Calculated properties

I$_2$OTa (C2/m, #12) by LDA (remark: doubtful) -> hole effective mass (harmonic mean over directions) 1.280 m_0
HfGeO4 (P4/nbm) by LDA (remark: doubtful) -> hole effective mass (harmonic mean over directions) 1.952 m_0
S$_4$Te$_2$W$_3$ (Cm, #8) by HLE16 -> hole effective mass (harmonic mean over directions) 1.064 m_0
ordered Ba$_{0.75}$Sr$_{0.25}$O (Cmmm, #65) by r2SCAN+rVV10 -> hole effective mass (harmonic mean over directions) 0.956 m_0